DFT results

zircon-type hafnium orthosilicate, point defect Sb_Hf, M_tot = 1 μ_B at q = -4, M_tot = 0 μ_B at q = -5; DD-r²SCAN (remark: one charge is never the lowest (negative U); it has rearranged away from the named sites; an unsure charge correction; such values missed their lab check); luminescence band width at 0 K for capture of a hole by the defect with charge -5 0.56 eV
Ge(100)-(2×1):Br with one Br on each dimer atom, etch step (*Ge)2GeBr2 + F(g) → (*Ge)GeBr2F + *Ge• (F• breaking the Ge-Ge back bond; once the site has reacted with 1 Br2), periodic surface cell, 1.28 nm² in area; r²SCAN+rVV10 (remark: includes the strain of a crowded layer; its electronic state is in doubt; one ligand starts as a bridge to another atom; other bonds change too); zero-point correction to ΔEr, infinitely separated reactants to product 0.03 eV